First-principles data

## amorphous InGaZnO4 (cooled at 3 K/ps), Ga atom (neighbours O at 1.81, 1.83 and 1.92 Å; H at 1.65 Å; nearest metal Zn at 3.06 Å; 1.65 Å from the defect) at an O vacancy holding two H (charge +2; as one H on metal and a hydroxyl; the missing O was bonded to 1 In, 1 Ga and 2 Zn; nearest metals Ga at 1.9 Å, Zn at 2.1 Å, Zn at 2.5 Å, In at 2.6 Å and Ga at 3.5 Å)
r2SCAN ΔSCF results
remark: not checked against measurements; a learned potential made the glass; includes a lasting rearrangement of the glass; without the cell's charged background, about 0.2 eV higher per unit of positive charge
gallium 2p core-level binding energy minus its mean value in the film without defects: -0.05 eV